Calculated properties

With HSE, we obtain for Nb3MoRu2 (P4/mmm) a C44 of 92.50 GPa, an isotropic Poisson ratio (VRH) of 0.307, a speed of sound (longitudinal, polycrystalline) of 6.305 km s⁻¹, an aggregate shear-wave velocity VS of 3.327 km s⁻¹ and a Debye temperature (elastic) of 440.5 K.
With MACE-MPA-0 (machine-learned potential), we obtain for Y2RuCo3 (R-3m) a C44 of 31.65 GPa, an isotropic Poisson ratio (VRH) of 0.370, a speed of sound (longitudinal, polycrystalline) of 4.451 km s⁻¹, an aggregate shear-wave velocity VS of 2.019 km s⁻¹ and a Debye temperature (elastic) of 268.1 K.
Calculations on Sn2Ge3S2Se3 (R3m) with PET-MAD-S 1.6 (machine-learned potential) (remark: doubtful: the cell is unstable against strain in DFT) yield a C44 of 28.63 GPa, an isotropic Poisson ratio (VRH) of 0.232, a speed of sound (longitudinal, polycrystalline) of 3.128 km s⁻¹, an aggregate shear-wave velocity VS of 1.847 km s⁻¹ and a Debye temperature (elastic) of 209.1 K.
Calculations on LiNbIrIn (F-43m) with GGA-PBEsol yield a C44 of 103.7 GPa, an isotropic Poisson ratio (VRH) of 0.305, a speed of sound (longitudinal, polycrystalline) of 5.000 km s⁻¹, an aggregate shear-wave velocity VS of 2.649 km s⁻¹ and a Debye temperature (elastic) of 353.2 K.